formula; symmetry; method; max. long-lived d moment (PM state) [Bohr magnetons]; maximum instantaneous local moment of a d shell [Bohr magnetons]
TiMnPt2; P4/mmm; PBEsol+DMFT; 2.888; 3.242